- ZrNa$_2$S$_3$ in C2/m: r2SCAN+rVV10 formation energy -1.7 eV per atom
- ReScSi in Pnma: r²SCAN formation energy -0.7 eV per atom
- lithium thiophosphate (Li$_3$PS$_4$) in I$\bar{4}$2m: r²SCAN formation energy -1.1 eV per atom
- Lu$_3$LaS$_6$ in P2$_1$/m: HSE formation energy -2.3 eV per atom